## C₇H₁₆N₂O₄S (P1̄)
HSE results
calculated band gap: 6.0 eV